With r²SCAN, we obtain for Ca2AuSi3 [Fmmm] a bare Drude plasma energy of 2.05 eV, a lowest bare plasma energy over all polarisations of 1.68 eV, a lowest plasmon excitation energy of 13.48 eV, an absorptance averaged over the solar spectrum in the opaque limit of 58 %, a daylight transmittance of a 10 nm film of 24 % and a hyperbolic spectral bandwidth Δ(ħω) of 0.00 eV.

With r2SCAN+rVV10, we obtain for C14H12AgN3O5 [P-1] a hull distance of 353 meV/atom, a cohesive energy Ec of 4.96 eV atom⁻¹ and a crystallographic density Dx of 2.02 g cm⁻³.

With r²SCAN, we obtain for IrPTe [Pmn21] an energy separation ΔE to the next valence band of 0.73 eV.

With r2SCAN+rVV10, we obtain for BaScMgBi2 [I-4m2] a magnetic moment per atom of 0.00 μB per atom.

With HSE06, we obtain for AgWAsO6 [P-31c] a theoretical smallest valence-to-conduction band separation at the same k-point of 1.75 eV, a theoretical electronic band gap Eg with SOC included of 1.52 eV and a theoretical lowest direct energy gap with spin–orbit effects of 1.70 eV.

Calculations on the 121Sb Mössbauer spectrum of Ti4SnC2Sb [P-6m2] with r²SCAN yield a Sb Mössbauer shift δ (w.r.t. InSb) of 0.00 mm/s, an antimony nuclear quadrupole coupling e²Qq of 11.25 mm/s, a Vzz(Sb) of -25.7 ×10²¹ V/m² and an asymmetry parameter of the electric field gradient at Sb of 0.00.

Calculations on Ruddlesden-Popper K3Zn2F7 with r²SCAN yield a Vzz(Zn) of -1.11 ×10²¹ V/m², an asymmetry parameter of the electric field gradient at Zn of 0.00, a size of the Zn NMR quadrupolar coupling CQ of 3.28 MHz and a highest nuclear quadrupole resonance frequency of zinc of 0.983 MHz.

Calculations on C6H18Cl3InO3S3 [P-1] with r2SCAN+rVV10 yield a theoretical smallest valence-to-conduction band separation at the same k-point of 4.56 eV.